With r²SCAN, we obtain for triclinic FeSiAsTe (P1) a modulus of elasticity in shear of 14 GPa and a Young's modulus E of 35 GPa.
With r2SCAN+rVV10, we obtain for V2O5 (C2/m) a modulus of elasticity in shear of 30 GPa and a Young's modulus E of 77 GPa.
Calculations on Be2AlPN4 (I-42m) with r²SCAN yield a modulus of elasticity in shear of 176 GPa and a Young's modulus E of 421 GPa.
With r²SCAN, we obtain for orthorhombic tungsten mononitride (Pnma) a modulus of elasticity in shear of 218.4 GPa and a Young's modulus E of 548 GPa. As measured, WN (phase not stated) has a Young's modulus of 390 GPa (single crystal).
Calculations on NaMo4O12 (I-42m) with r2SCAN+U yield a modulus of elasticity in shear of 62.4 GPa and a Young's modulus E of 145 GPa.
Calculations on tetragonal Co2NaSe2 (I4/mmm) with GGA-PBEsol yield a modulus of elasticity in shear of 15 GPa and a Young's modulus E of 41 GPa.
With r²SCAN, we obtain for tetragonal CrMo2Si2 (P4/mbm) a modulus of elasticity in shear of 119 GPa and a Young's modulus E of 298 GPa.
Calculations on rhombohedral InSbS (R-3m) with r2SCAN+rVV10 yield a modulus of elasticity in shear of 15 GPa and a Young's modulus E of 37 GPa.
Calculations on NaCa3Mn8Si8 (P4/mmm) with GGA-PBEsol yield a modulus of elasticity in shear of 61 GPa and a Young's modulus E of 152 GPa.
With r²SCAN, we obtain for monoclinic MnCaN2 (P2_1/c) a modulus of elasticity in shear of 27 GPa and a Young's modulus E of 72 GPa.
Calculations on tetragonal ZnCu3Te4 (I-42m) with r2SCAN+rVV10 yield a modulus of elasticity in shear of 9 GPa and a Young's modulus E of 26 GPa.
With r²SCAN, we obtain for CsCl-type ZnRh a modulus of elasticity in shear of 84 GPa and a Young's modulus E of 220 GPa.
With r²SCAN, we obtain for tetragonal Co2Am (I4_1/amd) a modulus of elasticity in shear of 28 GPa and a Young's modulus E of 77 GPa.
Calculations on rhombohedral SrZrB2O6 (R-3) with r²SCAN yield a modulus of elasticity in shear of 48 GPa and a Young's modulus E of 127 GPa.
Calculations on trigonal SnAg2Te3 (P-3m1) with r2SCAN+rVV10 yield a modulus of elasticity in shear of 20 GPa and a Young's modulus E of 54 GPa.
Calculations on rhombohedral Co2Fe2Ge (R-3m) with r²SCAN yield a modulus of elasticity in shear of 89 GPa and a Young's modulus E of 230 GPa.